a Si vacancy near the interface of SiO2 on Si0.75Ge0.25(001) strained to Si, 2.2 Å into the Si0.75Ge0.25 from interface 1, at a site bonded to 1 Ge + 3 Si, Fermi level at the VBM of Si0.75Ge0.25, against Si | DFT-r2SCAN (remark: one site in one model; includes a wider rearrangement of the stack; the carrier is trapped on other atoms nearby; its rebonding leaves an atom further out short of a bond; not converged with the cell's size; not checked against measurements) | formation energy (q = -1): 2.40 eV